At the r2SCAN meta-GGA level, Au-197 Mossbauer data on La2Pd3AuAl4 [P-4m2] shows a QS(Au) of 0.15 mm/s.

At the r²SCAN+rVV10 level, Au-197 Mossbauer data on Ba2RuAuN [P4/mmm] shows a QS(Au) of 0.27 mm/s, a zz component of the Au electric-field-gradient tensor in its principal axis system of 2.56 ×10²¹ V/m² and an EFG asymmetry parameter η at the Au site of 0.00.

At the r2SCAN meta-GGA level, the 193Ir Mössbauer spectrum of Ti6IrBi2 [P-62m] shows a QS(Ir) of 5.68 mm/s, a zz component of the Ir electric-field-gradient tensor in its principal axis system of 36.8 ×10²¹ V/m² and an EFG asymmetry parameter η at the Ir site of 0.09.

At the r2SCAN meta-GGA level, Au-197 Mossbauer data on Mg2Pd4AuSb [R-3m] shows a QS(Au) of 0.04 mm/s.